Crystal  Case  Method  Remark  Electronic reaction energy [eV]  Reaction free energy with each gas at 1 bar (200 °C) [eV]  Reaction free energy with each gas at 1 bar (300 °C) [eV]  Reaction free energy with each gas at 1 bar (400 °C) [eV]
the reaction Ru(CH3)Cp(CO)2(g) + 6 HCOOH(g) → Ru(s) + 14 CO(g) + 10 H2(g)  -  rev-vdW-DF2  this method missed its lab check, putting depositions too far uphill  16.17  2.30  -0.04  -2.38
gas-to-solid reaction forming one Mo(s) from MoCl5(g) and 5/2 CH3CH2OH(g), with 5/2 CH3CHO(g) and 5 HCl(g) as by-products  -  r2SCAN+rVV10//rev-vdW-DF2  this method missed its lab check, putting depositions too far uphill  3.34  0.06  -0.48  -1.03
the reaction RhH(PF3)4(g) + 4 O3(g) → Rh(s) + 4 POF3(g) + 1/2 H2(g) + 4 O2(g)  -  RPBE//rev-vdW-DF2  this method missed its lab check, putting depositions too far uphill  -14.66  -16.83  -17.28  -17.71
reaction Ir(EtCp)(chd)(g) → Ir(s) + 35/4 C(s) + 17/4 CH4(g)  chd: 1,3-cyclohexadiene  r2SCAN+rVV10//rev-vdW-DF2  this method missed its lab check, putting depositions too far uphill  -5.75  -7.93  -8.33  -8.71
reaction Ir(cod)Cp(g) + 13 NH3(g) → Ir(s) + 13 HCN(g) + 43/2 H2(g)  cod: 1,5-cyclooctadiene  optB88-vdW//rev-vdW-DF2  this method missed its lab check, putting depositions too far uphill  25.93  7.56  4.77  1.93
the reaction NbCl5(g) + 9/2 SiH3CH3(g) → NbSi2(s) + 5/2 SiCl2(g) + 27/4 H2(g) + 9/2 CH3(g)  -  optB88-vdW//rev-vdW-DF2  this method missed its lab check, putting depositions too far uphill  11.38  5.44  4.38  3.31
reaction 2 MoOCl4(g) + 7/4 Si2H6(g) → MoSi2(s) + MoO2Cl2(g) + 3/2 SiCl4(g) + 21/4 H2(g)  -  RPBE//rev-vdW-DF2  this method missed its lab check, putting depositions too far uphill  -5.11  -7.13  -7.50  -7.88
the reaction WOF4(g) + 5 SiH3N(CH3)2(g) → WSi2(s) + 5 CH3NCH2(g) + 2 SiF2(g) + SiO(g) + 10 H2(g)  -  optB88-vdW//rev-vdW-DF2  this method missed its lab check, putting depositions too far uphill  7.78  -0.84  -2.37  -3.90
reaction NiCp2(g) + 2 SiH4(g) → NiSi2(s) + 1/2 CpH(g) + 15/4 C2H4(g)  -  RPBE//rev-vdW-DF2  this method missed its lab check, putting depositions too far uphill  -2.56  -3.14  -3.35  -3.56
the reaction 3 Ni2Si(s) + Ni(PF3)4(g) → 1/3 Ni5P4(s) + 8/3 Ni2P(s) + 3 SiF4(g)  -  RPBE//rev-vdW-DF2  this method missed its lab check, putting depositions too far uphill  -8.03  -9.39  -9.64  -9.89
the reaction Rh(acac)(CO)2(g) + AlI3(g) + 1/2 H2(g) → RhAl(s) + CH3CCC(CH3)O(g) + 2 CO(g) + 3/2 I2(g) + H2O(g)  acac: acetylacetonate  rev-vdW-DF2  this method missed its lab check, putting depositions too far uphill  3.84  1.50  1.04  0.58
reaction 6 Al(N(CH3)2)3(g) + 1/2 [ScCl3]2(g) → Al3Sc(s) + 3 AlCl(g) + 18 CH3NCH2(g) + 9 H2(g)  -  RPBE//rev-vdW-DF2  this method missed its lab check, putting depositions too far uphill  25.44  5.27  1.76  -1.77
the reaction 2 Ni(PF3)4(g) + SiCl4(g) + 2 H2(g) → Ni2Si(s) + 8 PF3(g) + 4 HCl(g)  -  RPBE//rev-vdW-DF2  this method missed its lab check, putting depositions too far uphill  4.10  -1.72  -2.83  -3.91
reaction 3 Ir(CH2CHCH2)3(g) + 5 SiH4(g) → Ir3Si5(s) + 9 CH3CHCH2(g) + 11/2 H2(g)  -  rev-vdW-DF2  this method missed its lab check, putting depositions too far uphill  -12.60  -17.15  -18.17  -19.18